Compound  System  Theory  Remark  Result
amorphous SiO2 film surface with an areal OH density of 4.1/nm²  reaction O-H* + EtI → O-C2H5* + HI (EtI = iodoethane), 1.45 nm² supercell  HSE06-D3(BJ)//r2SCAN+rVV10  r2SCAN+rVV10 missed its lab check on barriers; one patch of a glass that a learned potential made; the slab has a lower form  activation barrier from the adsorbed state 2.22 eV; transition-state energy relative to the separated reactants 1.34 eV
otherwise H-covered Ge(001)-2×1  reaction SiH2CH3* → SiH* + CH4(g) (elimination from an adsorbed fragment; the group's CH3 leaves with one of its own H atoms) at the two atoms of one dimer (Ge-SiH2CH3 and Ge-H), 2.56 nm² cell  ωB97M-V//r2SCAN+rVV10  not checked against measurements  activation barrier from the start of the path 2.94 eV; barrier for the back reaction of the adsorbed products 1.26 eV; maximum uphill energy along the full pathway through desorption, from any state to any later one 2.94 eV